{"compound": "O vacancy near the interface of amorphous Al2O3 on monolayer MoS2", "system": "at a depth of 3.8 Å in amorphous Al2O3 from interface 2, 3-fold coordinated by Al", "method": "HSE06+D3(BJ)", "remark": "one site in one model; a nearby site is lower; a lower state of another sort isn't counted; not converged with the cell's size; a lower structure may be missing; this method missed its lab check", "effective U for charge state +1 [eV]": 0.38}